Calculated properties

| Compound | Case | Method | Remark | Result |
|---|---|---|---|---|
| gaseous ZrF2Cl | name: chlorodifluorozirconium | r²SCAN-D4//ωB97X-D3(BJ) | - | vertical ionisation energy (VIE) 8.12 eV |
| gaseous GeI4 | name: germanium tetraiodide | B2GP-PLYP-D3(BJ)//ωB97X-D3(BJ) | - | vertical ionisation energy (VIE) 9.43 eV |
| gaseous pyridine | - | CCSD(T)//ωB97X-D3(BJ) | - | vertical ionisation energy (VIE) 9.71 eV; adiabatic IP 9.18 eV |
| gaseous SiBr(NMe2) | name: bromo(dimethylamido)silicon | PBE0-D3(BJ)//ωB97X-D3(BJ) | not checked against measurements | vertical ionisation energy (VIE) 8.79 eV; adiabatic IP 8.32 eV; EA_adiab 0.51 eV; vertical photodetachment energy of the anion 1.40 eV |
| gaseous Mg(NCO)2 | name: bis(isocyanato)magnesium | ωB97M-V//ωB97X-D3(BJ) | not checked against measurements | vertical ionisation energy (VIE) 10.76 eV; adiabatic IP 10.58 eV; vertical electron affinity 0.43 eV; EA_adiab 1.13 eV; vertical photodetachment energy of the anion 1.97 eV |
| gaseous GeMeCl3 | name: trichloro(methyl)germane | PBE0-D3(BJ)//ωB97X-D3(BJ) | not checked against measurements | vertical ionisation energy (VIE) 11.08 eV; adiabatic IP 10.56 eV; EA_adiab 1.28 eV; vertical photodetachment energy of the anion 3.08 eV |
| gaseous WOF2 | name: difluorooxotungsten | PBE0-D3(BJ)//ωB97X-D3(BJ) | not checked against measurements | vertical ionisation energy (VIE) 9.28 eV; adiabatic IP 9.12 eV; vertical electron affinity 1.28 eV; EA_adiab 1.53 eV; vertical photodetachment energy of the anion 1.80 eV |
| gaseous Si(OtBu)3 | name: tris(tert-butoxo)silicon | PBE0-D3(BJ)//ωB97X-D3(BJ) | not checked against measurements | vertical ionisation energy (VIE) 6.89 eV; adiabatic IP 5.42 eV; vertical electron affinity 0.14 eV; EA_adiab 1.15 eV; vertical photodetachment energy of the anion 1.98 eV |
| gaseous Sb(CF3) | name: (trifluoromethyl)antimony | PBE0-D3(BJ)//ωB97X-D3(BJ) | not checked against measurements | vertical ionisation energy (VIE) 9.08 eV; adiabatic IP 9.06 eV; vertical electron affinity 1.70 eV; EA_adiab 1.78 eV; vertical photodetachment energy of the anion 1.86 eV |
| gaseous BrF | name: bromine monofluoride | r²SCAN-D4//ωB97X-D3(BJ) | not checked against measurements | vertical ionisation energy (VIE) 11.59 eV; adiabatic IP 11.54 eV; vertical electron affinity 1.08 eV; EA_adiab 2.60 eV; vertical photodetachment energy of the anion 3.93 eV |
| gaseous WOCl3 | name: trichlorooxotungsten | B2GP-PLYP-D3(BJ)//ωB97X-D3(BJ) | not checked against measurements | vertical ionisation energy (VIE) 8.19 eV; adiabatic IP 7.84 eV; vertical electron affinity 1.83 eV; EA_adiab 2.27 eV; vertical photodetachment energy of the anion 2.71 eV |
| gaseous SiH3SiH | name: silylsilylene | CCSD(T)//ωB97X-D3(BJ) | - | vertical ionisation energy (VIE) 8.88 eV; adiabatic IP 8.31 eV |
| gaseous SiEt2 | name: diethylsilicon | ωB97M-V//ωB97X-D3(BJ) | not checked against measurements | vertical ionisation energy (VIE) 7.97 eV; adiabatic IP 7.54 eV; vertical electron affinity 0.30 eV; vertical photodetachment energy of the anion 0.49 eV |
| gaseous In(iPr)3 | name: triisopropylindium | ωB97M-V//ωB97X-D3(BJ) | not checked against measurements | vertical ionisation energy (VIE) 7.86 eV; adiabatic IP 6.97 eV; EA_adiab 0.52 eV; vertical photodetachment energy of the anion 1.15 eV |
| gaseous AsF4 | name: arsenic tetrafluoride | B2GP-PLYP-D3(BJ)//ωB97X-D3(BJ) | not checked against measurements | vertical ionisation energy (VIE) 11.60 eV; adiabatic IP 9.40 eV; vertical electron affinity 3.19 eV; EA_adiab 4.40 eV; vertical photodetachment energy of the anion 5.37 eV |
| gaseous SiCl2(OiPr) | name: dichloro(isopropoxo)silicon | CCSD(T)//ωB97X-D3(BJ) | not checked against measurements | vertical ionisation energy (VIE) 8.39 eV; adiabatic IP 7.02 eV; vertical electron affinity 1.36 eV; EA_adiab 2.59 eV; vertical photodetachment energy of the anion 3.56 eV |